With r2SCAN+rVV10 with HSE06 band edges, we obtain for the hexagonal PtSb(10-10)/orthorhombic cadmium diphosphide (100) interface (remark: this method failed a lab check: a barrier's change between two metals on one substrate) a ΦBn of 1.10 eV and a ΦBp of 1.02 eV.
With r2SCAN+rVV10 with HSE06 band edges, we obtain for monoclinic Mg3P2O8(011)/monoclinic yttrium tantalate (001) a VBO (Mg3P2O8 relative to YTaO4) of 0.63 eV and a CBO (Mg3P2O8 relative to YTaO4) of 2.25 eV.
Calculations on the indium arsenide/InAs0.125P0.875 interface, strained to GaSb (001) with HSE06 + SOC yield a CBO (InAs0.125P0.875 relative to InAs) of 0.411 eV, a VBO (InAs relative to InAs0.125P0.875) of 0.184 eV, a computed energy gap of InAs of 0.263 eV and a computed energy gap of InAs0.125P0.875 of 0.858 eV.
With r2SCAN+rVV10, we obtain for R-3 ZnTiO3(0001) on R3m ZrCl2(0001) a work of separation of 0.36 J/m^2, a shortest nearest-neighbour distance across the interface of 2.65 Å and an interface dipole potential of 0.50 eV.
With DFT-r2SCAN, we obtain for TaB on GaN(0001) an interfacial energy of 1.44 J/m^2.
Calculations on crystalline NbZrC2 on amorphous HfSiO4 with 2 O/nm² between them with r2SCAN with HSE06 band edges (remark: a learned potential made the glass; doubtful) yield a ΦBp of 3.085 eV.
Calculations on cubic lanthanum aluminate (110)/cubic cesium hexachloroplumbate(IV) (110) with r2SCAN+rVV10 with HSE06 band edges yield a VBO (LaAlO3 relative to Cs2PbCl6) of 1.17 eV and a CBO (LaAlO3 relative to Cs2PbCl6) of 3.62 eV.
With r2SCAN with HSE06 band edges, we obtain for the Y3Si5/silicon(111) metal-semiconductor junction, with segregated Al (remark: this method failed its lab check) a ΦBn of 0.75 eV and a ΦBp of 0.37 eV.
With DFT-r2SCAN, we obtain for PtSi on CdZnTe2(110) an interfacial energy of 0.80 J/m^2.
Calculations on cubic magnesium germanide (111)/monoclinic neodymium disulfide (011) with r2SCAN+rVV10 with HSE06 band edges (remark: 4f levels left out) yield a VBO (Mg2Ge relative to NdS2) of 1.13 eV and a CBO (Mg2Ge relative to NdS2) of 0.54 eV.
With r2SCAN+rVV10, we obtain for rhodium ditelluride/1L-MoS2 an energy per unit area to separate the interface into unrelaxed slabs of 0.335 J/m^2, a monolayer–substrate separation of 3.316 Å, a WF of the contact of 5.159 eV and an E_vac(with sheet) − E_vac(without sheet) of -0.142 eV.
Calculations on TaC on Ge(110) with r2SCAN with HSE06 band edges (remark: this method failed its lab check) yield a ΦBn of 0.53 eV and a ΦBp of 0.13 eV.
With r2SCAN with HSE06 band edges, we obtain for crystalline MoTa on amorphous HfO2 with 2 O/nm² between them (remark: a learned potential made the glass; doubtful) a ΦBp of 3.875 eV.
Calculations on the cubic LaPd3(110)/rhombohedral manganese titanate (10-14) interface with r2SCAN+rVV10 with HSE06 band edges (remark: this method failed a lab check: a barrier's change between two metals on one substrate) yield a ΦBn of 0.88 eV and a ΦBp of 2.48 eV.
With HSE06 + SOC, we obtain for Hg0.25Cd0.75S0.875Se0.125/Hg0.25Cd0.75S on InP(001) a CBO (Hg0.25Cd0.75S relative to Hg0.25Cd0.75S0.875Se0.125) of 0.021 eV, a VBO (Hg0.25Cd0.75S0.875Se0.125 relative to Hg0.25Cd0.75S) of 0.095 eV, a computed energy gap of Hg0.25Cd0.75S0.875Se0.125 of 1.486 eV and a computed energy gap of Hg0.25Cd0.75S of 1.602 eV.
Calculations on hexagonal silver cobalt oxide (10-10)/cubic aluminum arsenide (110) with r2SCAN+rVV10 with HSE06 band edges yield a VBO (AgCoO2 relative to AlAs) of -1.02 eV and a CBO (AgCoO2 relative to AlAs) of -0.20 eV.